First-principles data

TaPO5 [P4/nmm], P-site As, sublattice concentration 1/8 by vdW-DF-cx => computed widest gap near the Fermi level 3.744 eV, computed gap between filled and empty levels 3.744 eV
CuAu-ordered CuAlS2, Cu-site Co, sublattice concentration 1/16 by PBEsol (remark: doubtful) => computed widest gap near the Fermi level 0.444 eV; vs experiment: undoped CuAlS2 (chalcopyrite, I-42d): band gap = 3.49 eV (direct)
Ga3AlP4 [P-1] by HSE06 => computed widest gap near the Fermi level 1.318 eV, computed gap between filled and empty levels 1.318 eV
Rb2GeClBr3 [Immm], neutral missing Br atom (6-fold site), calculated in a cell of 35 atoms by DD-r2SCANH (remark: doubtful: a hybrid seldom loses a moment, so this one has probably kept a false state from its start) => computed widest gap near the Fermi level 1.476 eV, computed gap between filled and empty levels 0.000 eV, net spin moment of the cell 0.000 μB, largest spin moment on one atom 0.000 μB